r2SCAN+rVV10 run on polar Pca2_1 Hf0.5Zr0.5O2(001) slab between the (110) faces of two molybdenum electrodes shorted together, 8 cation planes thick, ordered alloy, bcc Mo strained to fit the film, abrupt single-domain model, polarization counted from cubic fluorite, with Hf in place of all the outermost cations at its top interface, polarized toward the top interface, planes counted from the interface that the polarization points away from (remark: not checked against measurements) finished: average Bader charge of the cations in cation plane 1 = 2.45 e, average Bader charge of the cations in cation plane 2 = 2.67 e, average Bader charge of the cations in cation plane 3 = 2.67 e, average Bader charge of the cations in cation plane 4 = 2.67 e, average Bader charge of the cations in cation plane 5 = 2.67 e, average Bader charge of the cations in cation plane 6 = 2.67 e